Computed values

With optB88-vdW, we obtain for a Vac_W^{0} center in HfWSi in Pnma (supercell size: 24 atoms) a near-Fermi-level density of states (DOS, window half-width ≈ 0.4 eV) of 0.386 states/eV per atom.
Calculations on an Ag_Pd center in L12 TiPd3 (1 of 24 replaced) with HSE (remark: doubtful) yield a near-Fermi-level density of states (DOS, window half-width ≈ 0.4 eV) of 0.726 states/eV per atom.